First-principles data

Task: estimate the PBEsol on r²SCAN+rVV10 geometries result for an antipolar Pbca ZrO2 (100) slab in vacuum (6 cation layers) (Miller indices refer to a 10.1 × 5.3 × 5.1 Å cell, 2 O per 27 Å² cell on each surface replaced by 2 F each) (remark: not checked against measurements; the bare film is only metastable).
Answer: E_sub per substitution of 2 F for one O on the pristine slab, using HF and producing H2O (negative when energetically favoured) -2.229 eV